{"formula": "bare monoclinic-phase HfO2 (-111) substrate", "case": "Hf atom (in C6H18HfN3; bonded to 3 N, and to 3 O of the surface) of the adsorbed product of the step Hf(NMe2)4 → Hf(NMe2)3* + NMe2*, 0.76 nm⁻² coverage", "xc": "PBEsol ΔSCF on r2SCAN+rVV10 geometries", "remark": "its lab check passed, but had no case like this; the product may have lower forms; less sure for a transition metal in a compound", "Hf 4f7/2 relative binding energy (substrate line set to zero) [eV]": -0.41}
{"formula": "OH-terminated α-cristobalite SiO2(101) bearing 4.9 single Si–OH groups per square nanometer", "case": "Hf atom (bonded to 4 F, and to 2 O of the surface) of intact adsorbed HfF4, 0.61 nm⁻² coverage", "xc": "PBEsol ΔSCF on r2SCAN+rVV10 geometries", "remark": "not checked against measurements; less sure for a transition metal in a compound", "Hf 4f7/2 CLS relative to Hf coordinated to 4 F in an isolated HfF4 molecule [eV]": -1.63}